{"compound": "LaIrGa2", "space_group": "Cmcm", "method": "BEEF-vdW", "remark": "doubtful: it includes the strain energy of another functional's geometry", "formation energy [eV per atom]": -0.7}
{"compound": "Y2AsTe", "space_group": "R-3m", "method": "GGA-PBEsol", "formation energy [eV per atom]": -1.6}
{"compound": "BaSiBi2", "space_group": "Cmcm", "method": "r²SCAN", "formation energy [eV per atom]": -0.2}
{"compound": "TaNbN2", "space_group": "P-3m1", "method": "LDA", "remark": "doubtful: it includes the strain energy of another functional's geometry", "formation energy [eV per atom]": -1.4}
{"compound": "Mn2NbB4", "space_group": "Immm", "method": "GGA-PBEsol", "formation energy [eV per atom]": -0.7}
{"compound": "Ni2RhAl3", "space_group": "P3m1", "method": "r²SCAN", "formation energy [eV per atom]": -0.3}
{"compound": "Ir3NiSi2", "space_group": "Fmmm", "method": "MACE-MPA-0 (machine-learned potential)", "formation energy [eV per atom]": -0.5}
{"compound": "WMo2Ru3", "space_group": "P-6m2", "method": "SCAN", "remark": "doubtful: it includes the strain energy of another functional's geometry", "formation energy [eV per atom]": 0.1}